Calculations on a-AlSiOxNy (Al:Si = 62:38, O:N = 78:22) with r²SCAN+rVV10 (remark: a learned potential made the glass) yield a mass per unit volume of 2.900 g/cm3, a tensile modulus of 133 GPa, a mean cationic coordination number ⟨CN⟩ of 4.22, an average nearest-neighbor bond length of 1.766 Å and a ΔEf of -2.63 eV/atom.
With DFT-r2SCAN, we obtain for non-crystalline Ga–Ge–O (28.6 at.% Ga, 9.5 at.% Ge and 61.9 at.% O) (remark: a learned potential made the glass) a static dielectric constant of 10.7.
With DFT-r2SCAN, we obtain for a-Hf0.78Mg0.22O1.78 (remark: a learned potential made the glass) a static dielectric constant of 17.5.
Calculations on a-Ge27Se73 with DFT-r2SCAN (remark: a learned potential made the glass) yield a static dielectric constant of 7.71.
With DFT-r2SCAN, we obtain for a-Si–C–H (31 at.% Si, 38 at.% C and 31 at.% H, mass density 2.325 g cm⁻³) (remark: a learned potential made the glass) a static dielectric constant of 8.08.
With DFT-r2SCAN, we obtain for a-La0.61Y0.2Ti0.19O1.595 (remark: a learned potential made the glass) a static dielectric constant of 22.9.
Calculations on a-Al0.66Y0.34O1.5 with a learned potential yield a density (d) of 3.828 g/cm3, an atomic number density of 80.01 atoms/nm³ and a mean cationic coordination number of 5.107.
Calculations on a-Ge32Se15Sn12Te41 with r²SCAN with HSE06's shift (remark: a learned potential made the glass; this method failed a lab check: Tauc gap, between like materials) yield a calculated optical band gap (Tauc) of 0.283 eV.